Calculations on a surface Mo atom (bonded to 10 Mo, and to C and Pt of the adsorbate; 0.1 Å above the adsorbate-free surface's top heavy atom; one of 2 alike) beside the adsorbed product of the step Pt(MeCp)Me3 → Pt(MeCp)Me2* + Me* on clean Mo(110) (coverage 0.89 per nm²) with PBEsol ΔSCF on r2SCAN+rVV10 geometries (remark: its lab check passed, but had no case like this; the product may have lower forms) yield a core-level Mo 3d5/2 binding energy (from the Fermi level, calibrated to one measured line) of 227.87 eV and a core-level Mo 3d5/2 binding-energy shift (relative to the substrate's own line) of -0.03 eV.